Calculated properties

Task: estimate the r2SCAN meta-GGA result for orthorhombic SrYAl3O7 (space group Cmm2).
Answer: clamped-ion dielectric permittivity ε(∞) 3.05, ionic permittivity 7.28, n 1.75, double refraction 0.028, sub-bandgap reflectance 0.074 and electronic polarizability αe 15.0 Å³ per formula unit

Q: What does r2SCAN and r2SCAN+rVV10 give for monoclinic Ba2SrAl2P4 (space group C2/m)?
A: The clamped-ion dielectric permittivity ε(∞) is 7.92, the ionic permittivity is 8.05, the n is 2.81, the double refraction is 0.191, the sub-bandgap reflectance is 0.226 and the electronic polarizability αe is 38.9 Å³ per formula unit.

Q: What does r2SCAN meta-GGA give for tetragonal AlTiTaO6 (space group P42nm) (remark: has imaginary modes)?
A: The clamped-ion dielectric permittivity ε(∞) is 5.21, the n is 2.28, the double refraction is 0.154, the sub-bandgap reflectance is 0.153, the electronic polarizability αe is 12.9 Å³ per formula unit and the highest polar LO phonon frequency is 839 cm⁻¹.

In experiments on Fe3Al2Si3O12 (almandine garnet), the refractive index is 1.83 (single crystal, at 589 nm, natural mineral).
Task: estimate the HSE06 hybrid DFT result for monoclinic Fe3Al2Si3O12 (space group Cc).
Answer: clamped-ion dielectric permittivity ε(∞) 3.31, n 1.82, double refraction 0.000, sub-bandgap reflectance 0.084 and electronic polarizability αe 19.9 Å³ per formula unit

Experimentally, Mg2Al4Si5O18 (Cccm) has a refractive index of 1.54 (cordierite, at 589 nm) and a size of the birefringence of 0.008 (cordierite, at 589 nm).
Task: estimate the HSE06 hybrid DFT result for low cordierite Mg2Al4Si5O18.
Answer: clamped-ion dielectric permittivity ε(∞) 2.27, n 1.51, double refraction 0.004, sub-bandgap reflectance 0.041 and electronic polarizability αe 27.6 Å³ per formula unit

Task: estimate the r2SCAN meta-GGA result for tetragonal Zr2RuPdBi2 (space group I-42d).
Answer: clamped-ion dielectric permittivity ε(∞) 19.2, ionic permittivity 8.26, n 4.38, double refraction 0.029, sub-bandgap reflectance 0.395 and electronic polarizability αe 27.4 Å³ per formula unit

Q: What does HSE06 hybrid DFT give for RbSbB2O6 (space group Cc)?
A: The clamped-ion dielectric permittivity ε(∞) is 2.81, the n is 1.68, the double refraction is 0.085, the sub-bandgap reflectance is 0.064 and the electronic polarizability αe is 11.5 Å³ per formula unit.

Q: What does r2SCAN meta-GGA give for trigonal InGeO3 (space group P-31m)?
A: The clamped-ion dielectric permittivity ε(∞) is 3.84, the ionic permittivity is 4.93, the n is 1.96, the double refraction is 0.093, the sub-bandgap reflectance is 0.105 and the electronic polarizability αe is 8.46 Å³ per formula unit.

Q: What does r2SCAN meta-GGA give for tetragonal CaAg2O4 (space group I41/a)?
A: The clamped-ion dielectric permittivity ε(∞) is 7.41, the ionic permittivity is 4.09, the n is 2.72, the double refraction is 0.515, the sub-bandgap reflectance is 0.214 and the electronic polarizability αe is 14.4 Å³ per formula unit.

Q: What does r2SCAN meta-GGA give for orthorhombic Li2BeCl4 (space group Pnma)?
A: The clamped-ion dielectric permittivity ε(∞) is 2.73, the ionic permittivity is 4.87, the n is 1.65, the double refraction is 0.020, the sub-bandgap reflectance is 0.061 and the electronic polarizability αe is 11.5 Å³ per formula unit.

Q: What does HSE06 hybrid DFT give for KVO(PO4) (space group P212121)?
A: The clamped-ion dielectric permittivity ε(∞) is 2.58, the n is 1.61, the double refraction is 0.112, the sub-bandgap reflectance is 0.054 and the electronic polarizability αe is 9.66 Å³ per formula unit.

Q: What does HSE06 hybrid DFT give for orthorhombic NaV2O4 (space group Pmmn)?
A: The clamped-ion dielectric permittivity ε(∞) is 4.85, the n is 2.20, the double refraction is 0.982, the sub-bandgap reflectance is 0.141 and the electronic polarizability αe is 11.2 Å³ per formula unit.

Task: estimate the r2SCAN meta-GGA result for cubic CdZn3Se4 (space group P-43m).
Answer: clamped-ion dielectric permittivity ε(∞) 6.46, ionic permittivity 3.28, n 2.54, double refraction 0.000, sub-bandgap reflectance 0.189 and electronic polarizability αe 29.8 Å³ per formula unit

Q: What does HSE06 hybrid DFT give for tetragonal BaCaTi2N4 (space group P4mm)?
A: The clamped-ion dielectric permittivity ε(∞) is 6.80, the n is 2.61, the double refraction is 0.101, the sub-bandgap reflectance is 0.198 and the electronic polarizability αe is 18.6 Å³ per formula unit.

Q: What does HSE06 hybrid DFT give for Ca2ZnP2 (space group Cmc21)?
A: The clamped-ion dielectric permittivity ε(∞) is 7.95, the n is 2.82, the double refraction is 0.048, the sub-bandgap reflectance is 0.227 and the electronic polarizability αe is 18.3 Å³ per formula unit.

When YOF (orthorhombic) is measured, the refractive index is 1.76 (at 589 nm).
Q: What does r2SCAN meta-GGA give for YOF (space group Pnma)?
A: The clamped-ion dielectric permittivity ε(∞) is 3.29, the ionic permittivity is 9.88, the n is 1.81, the double refraction is 0.051, the sub-bandgap reflectance is 0.084 and the electronic polarizability αe is 4.05 Å³ per formula unit.